First-principles data

C3GeSi12 in No. 8 by HISS+SOC => near-Fermi-level density of states (DOS, window half-width ≈ 0.4 eV) 0.063 states/eV per atom
C3Hf4N3Nb2 in No. 10, neutral point defect V_Hf (site 1 of 2), supercell size: 24 atoms by LDA => near-Fermi-level density of states (DOS, window half-width ≈ 0.4 eV) 0.277 states/eV per atom